Calculated properties

Task: estimate the PET-OMat-S (machine-learned potential) result for Mn1 Ni2 Sb1 (No. 123).
Answer: total-energy difference E − E(ordered Fm-3m) 113.0 meV atom⁻¹

Q: What does DFT-r2SCAN give for ordered Ni3Si0.5Ge0.5 (No. 123) (P4/mmm configuration, 33% heteroatomic pairs)?
A: The total-energy difference E − E(ordered Fm-3m) is -5.713 meV atom⁻¹.

Task: estimate the RPA@r2SCAN result for Al1 Nb1 O6 Sr2 (No. 123) (P4/mmm configuration, 33% heteroatomic pairs).
Answer: total-energy difference E − E(ordered Fm-3m) 62.59 meV atom⁻¹

Task: estimate the SCAN result for Ag1 Ge1 Rh2 (No. 221) (remark: doubtful: it includes the strain energy of another functional's geometry).
Answer: total-energy difference E − E(ordered Fm-3m) -48.44 meV atom⁻¹

Task: estimate the DFT-HSE06 result for Hf1 Ir2 Sc1 (No. 221) (remark: doubtful: it includes the strain energy of another functional's geometry).
Answer: total-energy difference E − E(ordered Fm-3m) 4.243 meV atom⁻¹

Q: What does MACE-MPA-0 (machine-learned potential) give for ScAgIn2 (P4/mmm) (P4/mmm order with 33% unlike pairs) (remark: doubtful: the cells may differ in a second way, such as a distortion that only some of them made, so their differences needn't come from the stated change)?
A: The total-energy difference E − E(ordered Fm-3m) is -27.18 meV atom⁻¹.

Task: estimate the DFT (LDA) result for F6 Hf1 Nb1 (No. 123) (P4/mmm configuration, 67% heteroatomic pairs) (remark: doubtful: it includes the strain energy of another functional's geometry).
Answer: total-energy difference E − E(ordered Fm-3m) -5.954 meV atom⁻¹

Q: What does DFT-r2SCAN give for Cs2KYBr6 (P4/mmm) (P4/mmm order with 67% unlike pairs)?
A: The total-energy difference E − E(ordered Fm-3m) is 46.83 meV atom⁻¹.

Task: estimate the MACE-MPA-0 (machine-learned potential) result for F6 In2 Mo1 Na1 (No. 123) (P4/mmm configuration, 67% heteroatomic pairs).
Answer: total-energy difference E − E(ordered Fm-3m) 56.03 meV atom⁻¹

Task: estimate the DFT-r2SCAN result for Au1 Ru1 Sc2 (No. 131) (remark: doubtful).
Answer: total-energy difference E − E(ordered Fm-3m) -45.09 meV atom⁻¹

Q: What does LAK give for Ga1 Hg1 Ir2 (No. 131) (remark: doubtful: it includes the strain energy of another functional's geometry)?
A: The total-energy difference E − E(ordered Fm-3m) is -86.64 meV atom⁻¹.

Q: What does DFT-HSE06 give for Ba2 O6 Sc1 Sn1 (No. 123) (P4/mmm configuration, 33% heteroatomic pairs) (remark: doubtful: it includes the strain energy of another functional's geometry)?
A: The total-energy difference E − E(ordered Fm-3m) is 16.86 meV atom⁻¹.

Task: estimate the DFT-PBEsol result for Cr1 Cu1 Pt6 (No. 123) (P4/mmm configuration, 67% heteroatomic pairs) (remark: doubtful).
Answer: total-energy difference E − E(ordered Fm-3m) -10.19 meV atom⁻¹

Q: What does CHGNet 0.3.0 (machine-learned potential) give for F6 Mg1 V1 (No. 123) (P4/mmm configuration, 33% heteroatomic pairs)?
A: The total-energy difference E − E(ordered Fm-3m) is 125.0 meV atom⁻¹.

Task: estimate the SevenNet-l3i5 (machine-learned potential) result for Hf2Zr6ON (P4/mmm) (P4/mmm order with 33% unlike pairs).
Answer: total-energy difference E − E(ordered Fm-3m) 9.102 meV atom⁻¹

Q: What does AM05 give for Pt6AlIn (P4/mmm) (P4/mmm order with 67% unlike pairs) (remark: doubtful: it includes the strain energy of another functional's geometry)?
A: The total-energy difference E − E(ordered Fm-3m) is -12.42 meV atom⁻¹.

Q: What does optPBE-vdW give for O6 Ru1 Sc1 Sr2 (No. 123) (P4/mmm configuration, 33% heteroatomic pairs) (remark: doubtful: it includes the strain energy of another functional's geometry)?
A: The total-energy difference E − E(ordered Fm-3m) is 106.1 meV atom⁻¹.

Q: What does DFT-PBEsol give for Ga1 Ru2 V1 (No. 131)?
A: The total-energy difference E − E(ordered Fm-3m) is 48.88 meV atom⁻¹.

Task: estimate the MS0 result for Ba2 Lu1 O6 W1 (No. 123) (P4/mmm configuration, 33% heteroatomic pairs) (remark: doubtful: it includes the strain energy of another functional's geometry).
Answer: total-energy difference E − E(ordered Fm-3m) 99.20 meV atom⁻¹

Q: What does DFT-HSE06 give for ordered Mg0.5Zn0.5Pd (No. 123) (P4/mmm configuration, 67% heteroatomic pairs) (remark: doubtful: it includes the strain energy of another functional's geometry)?
A: The total-energy difference E − E(ordered Fm-3m) is -8.405 meV atom⁻¹.

Task: estimate the SevenNet-0 (machine-learned potential) result for YPd2Bi (P4/mmm) (P4/mmm order with 33% unlike pairs).
Answer: total-energy difference E − E(ordered Fm-3m) 127.9 meV atom⁻¹